r2SCAN+rVV10 predicts that a single Ag adatom on monolayer MoS2 under 1.5% of biaxial tension has an adatom–S bond length (shortest) at the lowest-barrier diffusion transition state of 2.61 angstrom, a vertical distance above the clean surface's outermost atom at the saddle of the minimum-barrier hop of 2.05 angstrom, a net Bader charge at the saddle point of the lowest-energy hopping path of 0.28 e and an abs(m_s) of the adatom from Hirshfeld partitioning, saddle point of the lowest-barrier hop of 0.43 μ_B.